First-principles data

PET-OMat-S (machine-learned potential) gives MgRePd6 (I4mm) a C44 of 84.15 GPa, a Hill-averaged Poisson ratio of 0.315, a longitudinal sound speed in the polycrystalline material of 4.622 km s⁻¹, a polycrystalline transverse sound velocity of 2.403 km s⁻¹ and a Debye temperature derived from elastic moduli of 322.3 K. r²SCAN gives intermetallic RuCoCu₂Al₆ (P3m1, No. 156) a ΔE_f of -0.42 eV atom⁻¹. optPBE-vdW predicts that Zr2WAl (P4/mmm) has a C13 of 95.13 GPa, a C33 of 166.4 GPa, a C44 of 59.95 GPa, a Hill-averaged Poisson ratio of 0.313, a longitudinal sound speed in the polycrystalline material of 4.865 km s⁻¹ and a polycrystalline transverse sound velocity of 2.539 km s⁻¹. GGA-PBEsol gives SnGeSi8 (Imm2) (remark: doubtful: the gap is so narrow that the bands may be crossed or inverted) a calculated lowest direct bandgap of 0.136 eV. LDA predicts that the manganese nitride Mn₄N (Pm-3m, No. 221) has a magnetic moment of 0.33 Bohr magnetons per atom. Experiment gives Mn4N (Pm-3m) a saturation moment per atom of 0.24 μB. r²SCAN gives the vanadium silicide V₂Si (I4/mcm, No. 140) a ΔE_f of -0.47 eV atom⁻¹. HSE predicts that SrLi2Ag (Cmcm) has a ΔE_f of -0.14 eV atom⁻¹. GGA-PBEsol gives the cesium magnesium cadmium antimonide CsMg₃CdSb₃ (Pmm2, No. 25) (remark: doubtful) an ε(0) of 17.2. r²SCAN predicts that the chromium nitride CrN (P6₃/mmc, No. 194) (-3% strain applied along the [1-100] axis) has a cell parameter a of 2.632 angstrom, a c-axis lattice parameter of 10.33 angstrom, a density ρ of 6.947 g cm⁻³, an average nearest-neighbor distance of 1.984 angstrom, a shortest Cr–neighbor distance in the first coordination shell of 1.977 angstrom and a longest Cr–X distance (X = first-shell neighbor) of 2.021 angstrom. Measurements on unstrained CrN (fcc, Fm-3m) find a density of 6.14 g/cm³. r²SCAN predicts that Sn2SiGe3Se12 (P1) has a cell parameter a of 6.239 angstrom, a cell length b of 9.606 angstrom, a c-axis lattice parameter of 9.618 angstrom, a density ρ of 4.567 g cm⁻³ and an average nearest-neighbor distance of 2.361 angstrom. LDA gives C₁₄H₁₄N₄O₆ (P-1, No. 2) (at 4.5 gigapascals) a m_e* of 2.60 m₀. GGA-PBEsol predicts that PbZn2O3 (Immm) (at 5 GPa) has an average volume per atom of 12.0 Å3/atom. GGA-PBEsol gives intermetallic VRhAuZn (I-4m2, No. 119) a density ρ of 12.24 g cm⁻³, an average nearest-neighbor distance of 2.694 angstrom, a cell parameter a of 3.892 angstrom, a c-axis lattice parameter of 7.452 angstrom and a mean V-site bond distance (CN = 12) of 2.714 angstrom. PET-OMAD-S (machine-learned potential) predicts that Ge₂Si₉C₅ (R3m, No. 160) (remark: without LO-TO splitting) has a maximum zone-center phonon frequency (no LO-TO splitting) of 915 cm⁻¹. PET-OMAD-S (machine-learned potential) predicts that intermetallic Pt₂Zn (Fd-3m, No. 227) has an average volume per atom of 16.3 Å3/atom. r²SCAN predicts that Ni2Co7 (Immm) has a density ρ of 9.125 g cm⁻³, an average nearest-neighbor distance of 2.468 angstrom, a cell parameter a of 2.468 angstrom, a cell length b of 3.508 angstrom, a c-axis lattice parameter of 22.27 angstrom and a mean Co-site bond distance (CN = 12) of 2.475 angstrom.